According to PET-OMat-S (machine-learned potential), substitutional Sb on the P site (site 3 of 4) in In4Al3P4As3 [#8] (1 out of 12) has a substitution energy E_sub of 0.9 eV.

According to vdW-DF2, substitutional Cd on the Ag site in BaAgSb [#194] (1 out of 8) (remark: doubtful: it includes the strain energy of another functional's geometry) has a substitution energy E_sub of 0.7 eV.